Computed values

| Formula | Space group | System | Method | Average volume per atom [A^3/atom] |
|---|---|---|---|---|
| NbWS$_{2}$Se$_{2}$ | Pm | (001) plane strained biaxially by +1.6% | r2SCAN+D3(BJ) | 20.5 |
| SrCuZnAs$_{2}$ | F222 | I$\bar{4}$m2 ordering | r²SCAN | 20.5 |